{"compound": "Zn₃CdMgSe₅", "space_group": "#160", "system": "on the lattice of MgCdZn3S5", "method": "DFT (PBEsol)", "harmonic mean of the directional hole effective masses [m₀]": 0.371}
{"compound": "PdIrFe₂", "space_group": "#123", "system": "+1.6% biaxial strain in the (001) plane, other dimensions held", "method": "RPBE", "largest atomic spin magnetic moment [μB]": 2.936}
{"compound": "perovskite potassium nickel trifluoride", "system": "+1.6% biaxial strain in the (001) plane, other dimensions held", "method": "RPBE", "remark": "doubtful", "frequency of the lowest Γ-point optical mode (negative values denote imaginary frequencies) [cm^-1]": 122.5}
{"compound": "LiMg6GaO8", "space_group": "P4/mmm", "system": "+2% uniaxial strain along [110]", "method": "MS2", "CBM effective mass [m₀]": 0.42}
{"compound": "In2SSe2", "space_group": "P-3m1", "system": "+1% biaxial strain in the (0001) plane", "method": "PBE+D3(BJ)", "volume [Å3/atom]": 25}
{"compound": "ordered MoSe₀.₅Te₁.₅", "space_group": "#156", "system": "+1.5% biaxial strain in the (0001) plane, other dimensions held", "method": "GLLB-SC", "calculated band gap Eg [eV]": 0.7}
{"compound": "ScGa2Al2N5", "space_group": "P1", "method": "hybrid DFT (HSE06)", "remark": "doubtful: it includes the strain energy of another functional's geometry", "relative energy E_rel (reference: C2/m ordering) [meV atom⁻¹]": 12.67}
{"compound": "HfTi₃CN₃", "space_group": "#160", "system": "+2% biaxial strain in the (0001) plane", "method": "optB88-vdW", "volume [Å3/atom]": 11}